DFT results

With optB88-vdW on rev-vdW-DF2 geometries, we obtain for an ordered monolayer of the alkyne C10H18 (R-C≡CH → RCC* + ½ H2, R = octyl) on pristine Cu(100) (3.94 molecules per square nanometre, with 1 in the computational cell) (remark: not checked against measurements) a reaction energy per molecule relative to the uncoated surface and gas-phase molecules (negative = favorable) of -1.83 eV.